Formula & Space group & System & Functional & Remark & Result \\
\hline
In₃Al₃NP₅ & P3m1, no. 156 & pressure: 4.5 GPa & HISS & - & calculated minimum vertical band gap 0.716 eV \\
Sr₂AgO₄ & I4/mmm, no. 139 & - & DFT-LDA & - & second-order elastic constant C33 274.0 GPa; second-order elastic constant C44 52.96 GPa; νH 0.281; polycrystalline longitudinal elastic wave velocity vl 5.995 km/s; aggregate shear-wave velocity VS 3.311 km/s; θD^el 456.1 K \\
Al₃As₂P & P3m1, no. 156 & - & DFT (PBEsol) & - & aggregate shear-wave velocity VS 3.564 km/s; θD^el 421.3 K \\
NiIn₂ & Fm3̄m, no. 225 & (001) plane strained biaxially by +2% & BLYP & - & volume 22.3 Å³ per atom \\
ordered Sc₀.₅In₀.₂₅Al₀.₂₅N & P4mm, no. 99 & - & HLE17 & doubtful & harmonic average of the effective mass of holes over crystal directions 0.749 m_0 \\
TaCu₂In & Fm3̄m, no. 225 & (110) plane strained biaxially by +2% & r2SCAN meta-GGA & without LO-TO splitting & highest-frequency Γ mode without LO–TO splitting 188 cm-1 \\
LuRbO2 & R-3m & - & DFT (PBEsol) & - & calculated VBM–CBM gap 0.50 eV \\
RbTl₂TaO₄ & Cm, no. 8 & - & HSE06 hybrid DFT & - & calculated minimum vertical band gap 4.350 eV \\
MgAg2SiS4 & I-42m & - & vdW-DF-C09 & doubtful & harmonic average of the effective mass of holes over crystal directions 1.058 m_0 \\
NbWSi & Fmmm, no. 69 & - & r2SCAN meta-GGA & - & ρ_calc 11.06 g/cm3; mean nearest-neighbour distance 2.564 angstrom; unit-cell edge length a 5.020 angstrom; lattice parameter b 8.467 angstrom; cell length c 8.618 angstrom; ⟨d⟩ from the Nb site to its 15 NNs 2.968 angstrom \\
LaIn₂SbTe₆ & Pm, no. 6 & - & rVV10 & - & lowest zone-center optical phonon frequency (negative if imaginary) 16.12 cm-1 \\
In5PAs2Sb2 & R3m & - & DFT (PBEsol) & - & volume 30.1 Å³ per atom \\